Computed values

- Cu₄ScMg (space group F4̄3m): HSE06 Poisson's ratio from the Hill-averaged bulk and shear moduli 0.266, polycrystalline longitudinal sound velocity 5.275 km s⁻¹, shear sound speed (polycrystalline) 2.978 km s⁻¹, elastic Debye temperature θ_D 401.4 K
- InAgPdPt (space group Pmmm): PBEsol Poisson's ratio from the Hill-averaged bulk and shear moduli 0.335, polycrystalline longitudinal sound velocity 4.331 km s⁻¹, shear sound speed (polycrystalline) 2.155 km s⁻¹, elastic Debye temperature θ_D 284.3 K
- VPtGa (space group F-43m): vdW-DF3-opt1 Poisson's ratio from the Hill-averaged bulk and shear moduli 0.353, polycrystalline longitudinal sound velocity 4.826 km s⁻¹, shear sound speed (polycrystalline) 2.299 km s⁻¹, elastic Debye temperature θ_D 302.3 K
- CrHf₂N (space group Immm): PBEsol Poisson's ratio from the Hill-averaged bulk and shear moduli 0.299, polycrystalline longitudinal sound velocity 4.951 km s⁻¹, shear sound speed (polycrystalline) 2.650 km s⁻¹, elastic Debye temperature θ_D 359.0 K
- InP: PBEsol Poisson's ratio from the Hill-averaged bulk and shear moduli 0.291, empirically predicted hardness H_V 4.888 GPa, polycrystalline longitudinal sound velocity 4.801 km s⁻¹, shear sound speed (polycrystalline) 2.606 km s⁻¹, elastic Debye temperature θ_D 294.5 K [lab value: Poisson's ratio = 0.369 (zincblende, single crystal, 300 K, stress and transverse strain within {111} plane, from measured elastic constants, ultrasonic wave velocities), Knoop hardness = 535 kgf/mm² (cubic, 298 K), longitudinal speed of sound = 5.13 km/s, transverse speed of sound = 3.1 km/s, Debye temperature = 321 K (zincblende, 0 K)]
- ZnSrCs₂Br₆ (space group Fm3̄m): AM05+U Poisson's ratio from the Hill-averaged bulk and shear moduli 0.311, polycrystalline longitudinal sound velocity 2.878 km s⁻¹, shear sound speed (polycrystalline) 1.508 km s⁻¹, elastic Debye temperature θ_D 153.9 K
- MoWNb₂ (space group C2/m): PBEsol Poisson's ratio from the Hill-averaged bulk and shear moduli 0.338, polycrystalline longitudinal sound velocity 5.505 km s⁻¹, shear sound speed (polycrystalline) 2.722 km s⁻¹, elastic Debye temperature θ_D 358.4 K
- InCaF₆ (space group Fm3̄m): PBEsol Poisson's ratio from the Hill-averaged bulk and shear moduli 0.381
- TaTi₃C (space group Pm3̄m): N12 Poisson's ratio from the Hill-averaged bulk and shear moduli 0.310, polycrystalline longitudinal sound velocity 6.042 km s⁻¹, shear sound speed (polycrystalline) 3.173 km s⁻¹, elastic Debye temperature θ_D 433.4 K
- Al₄CdMgO₈ (space group F4̄3m): PBEsol Poisson's ratio from the Hill-averaged bulk and shear moduli 0.312, polycrystalline longitudinal sound velocity 8.190 km s⁻¹, shear sound speed (polycrystalline) 4.278 km s⁻¹, elastic Debye temperature θ_D 660.4 K
- hawleyite (CdS): PBEsol Poisson's ratio from the Hill-averaged bulk and shear moduli 0.370, polycrystalline longitudinal sound velocity 4.205 km s⁻¹, shear sound speed (polycrystalline) 1.912 km s⁻¹, elastic Debye temperature θ_D 220.0 K [lab value: CdS (P63mc): longitudinal speed of sound = 4.47 km/s, transverse speed of sound = 1.76 km/s, Debye temperature = 210 K (300 K); CdS (hexagonal, P63mc): Poisson's ratio = 0.38 (293 K, polycrystal average from single-crystal data)]
- MoMgSrBaO₆ (space group F4̄3m): HSE06 Poisson's ratio from the Hill-averaged bulk and shear moduli 0.246, polycrystalline longitudinal sound velocity 6.582 km s⁻¹, shear sound speed (polycrystalline) 3.818 km s⁻¹, elastic Debye temperature θ_D 540.3 K
- Al₄TaSc (space group F4̄3m): PBEsol Poisson's ratio from the Hill-averaged bulk and shear moduli 0.186, polycrystalline longitudinal sound velocity 6.723 km s⁻¹, shear sound speed (polycrystalline) 4.175 km s⁻¹, elastic Debye temperature θ_D 539.3 K
- Co₄TiSc (space group F4̄3m): PBEsol Poisson's ratio from the Hill-averaged bulk and shear moduli 0.295, polycrystalline longitudinal sound velocity 6.699 km s⁻¹, shear sound speed (polycrystalline) 3.612 km s⁻¹, elastic Debye temperature θ_D 521.0 K
- CuSiSO₂ (space group Pmc2₁): rVV10 Poisson's ratio from the Hill-averaged bulk and shear moduli 0.294
- GaZnScGe (space group Pmmm): PBEsol Poisson's ratio from the Hill-averaged bulk and shear moduli 0.297, polycrystalline longitudinal sound velocity 4.733 km s⁻¹, shear sound speed (polycrystalline) 2.543 km s⁻¹, elastic Debye temperature θ_D 332.9 K
- RhIr7 (space group Fm-3m): BLYP Poisson's ratio from the Hill-averaged bulk and shear moduli 0.247, polycrystalline longitudinal sound velocity 5.105 km s⁻¹, shear sound speed (polycrystalline) 2.959 km s⁻¹, elastic Debye temperature θ_D 393.9 K
- MoVP₂ (space group Imm2): PBEsol Poisson's ratio from the Hill-averaged bulk and shear moduli 0.252, polycrystalline longitudinal sound velocity 7.780 km s⁻¹, shear sound speed (polycrystalline) 4.481 km s⁻¹, elastic Debye temperature θ_D 621.9 K
- Cd₄GeS₅ (space group I4/mmm): PBEsol Poisson's ratio from the Hill-averaged bulk and shear moduli 0.296, polycrystalline longitudinal sound velocity 4.788 km s⁻¹, shear sound speed (polycrystalline) 2.577 km s⁻¹, elastic Debye temperature θ_D 318.1 K
- La2InCuSi2 (space group P-6m2): PBEsol Poisson's ratio from the Hill-averaged bulk and shear moduli 0.251, polycrystalline longitudinal sound velocity 4.762 km s⁻¹, shear sound speed (polycrystalline) 2.745 km s⁻¹, elastic Debye temperature θ_D 320.3 K
- Zr₃MgN (space group Pm3̄m): HSE06 Poisson's ratio from the Hill-averaged bulk and shear moduli 0.260, polycrystalline longitudinal sound velocity 6.528 km s⁻¹, shear sound speed (polycrystalline) 3.717 km s⁻¹, elastic Debye temperature θ_D 467.4 K
- W₅Cr₃ (space group Im3̄m): PBEsol Poisson's ratio from the Hill-averaged bulk and shear moduli 0.292, polycrystalline longitudinal sound velocity 5.627 km s⁻¹, shear sound speed (polycrystalline) 3.051 km s⁻¹, elastic Debye temperature θ_D 419.6 K
- AuZr₂P (space group Amm2): PBEsol Poisson's ratio from the Hill-averaged bulk and shear moduli 0.329, polycrystalline longitudinal sound velocity 5.051 km s⁻¹, shear sound speed (polycrystalline) 2.547 km s⁻¹, elastic Debye temperature θ_D 322.3 K
- Sc3SiC (space group Pm-3m): r2SCAN Poisson's ratio from the Hill-averaged bulk and shear moduli 0.176, polycrystalline longitudinal sound velocity 8.439 km s⁻¹, shear sound speed (polycrystalline) 5.293 km s⁻¹, elastic Debye temperature θ_D 671.5 K